DFT results

Q: What does r²SCAN+rVV10 give for Rb2LiInAs2 (rubidium lithium indium arsenide) (space group Ibam)?
A: The mean Bader basin volume (Rb) is 30.0 Å³, the mean Bader basin volume (Li) is 4.1 Å³, the mean Bader basin volume (In) is 21.6 Å³ and the mean Bader basin volume (As) is 42.6 Å³.

Q: What does r²SCAN+U+rVV10 give for Sr3VBr8 (strontium vanadium bromide) (space group C222)?
A: The mean Bader basin volume (Sr) is 19.4 Å³, the mean Bader basin volume (V) is 12.7 Å³ and the mean Bader basin volume (Br) is 43.0 Å³.

Q: What does DFT (r2SCAN) give for K2PdPtO4 (potassium palladium platinum oxide) (space group Amm2)?
A: The mean Bader basin volume (K) is 20.2 Å³, the mean Bader basin volume (Pd) is 21.1 Å³, the mean Bader basin volume (Pt) is 22.5 Å³ and the mean Bader basin volume (O) is 15.9 Å³.

Q: What does DFT (r2SCAN) give for Hf5Ru6Al (space group Immm)?
A: The mean Bader basin volume (Hf) is 12.5 Å³, the mean Bader basin volume (Ru) is 20.8 Å³ and the mean Bader basin volume (Al) is 8.1 Å³.

Task: estimate the r²SCAN+rVV10 result for Cs2MgCdBi2 intermetallic (space group P-4m2).
Answer: mean Bader basin volume (Cs) 41.9 Å³, mean Bader basin volume (Mg) 8.8 Å³, mean Bader basin volume (Cd) 26.1 Å³ and mean Bader basin volume (Bi) 53.3 Å³

Task: estimate the r²SCAN+rVV10 result for C12H18Cd3N12O2S4 (space group P-1).
Answer: mean Bader basin volume (Cd) 17.0 Å³, mean Bader basin volume (C) 8.3 Å³, mean Bader basin volume (O) 15.2 Å³, mean Bader basin volume (N) 12.4 Å³, mean Bader basin volume (H) 5.7 Å³ and mean Bader basin volume (S) 30.8 Å³

Q: What does r²SCAN+rVV10 give for C3H15Mo3N3S4 (space group P-1)?
A: The mean Bader basin volume (N) is 12.4 Å³, the mean Bader basin volume (H) is 5.5 Å³, the mean Bader basin volume (Mo) is 12.9 Å³, the mean Bader basin volume (C) is 9.3 Å³ and the mean Bader basin volume (S) is 28.7 Å³.

Task: estimate the r²SCAN+rVV10 result for K2Pb2S3 (potassium lead sulfide) (space group I213).
Answer: mean Bader basin volume (K) 20.2 Å³, mean Bader basin volume (Pb) 32.2 Å³ and mean Bader basin volume (S) 34.6 Å³

Q: What does DFT (r2SCAN) give for SrPd4SnP2 (strontium palladium tin phosphide) (space group P4/mmm)?
A: The mean Bader basin volume (Sr) is 16.5 Å³, the mean Bader basin volume (Pd) is 19.1 Å³, the mean Bader basin volume (Sn) is 17.7 Å³ and the mean Bader basin volume (P) is 17.7 Å³.

Task: estimate the r²SCAN+rVV10 result for C13H8N2OTe (space group C2).
Answer: mean Bader basin volume (C) 10.5 Å³, mean Bader basin volume (H) 6.6 Å³, mean Bader basin volume (O) 18.7 Å³, mean Bader basin volume (N) 15.7 Å³ and mean Bader basin volume (Te) 30.4 Å³

Q: What does DFT (r2SCAN) give for Sb3O7F (space group Cmmm)?
A: The mean Bader basin volume (Sb) is 8.5 Å³, the mean Bader basin volume (O) is 13.2 Å³ and the mean Bader basin volume (F) is 12.7 Å³.

Task: estimate the DFT (r2SCAN) result for CaAl2O(BO3)2 (space group R-3c).
Answer: mean Bader basin volume (Ca) 11.8 Å³, mean Bader basin volume (Al) 3.6 Å³, mean Bader basin volume (B) 1.6 Å³ and mean Bader basin volume (O) 17.8 Å³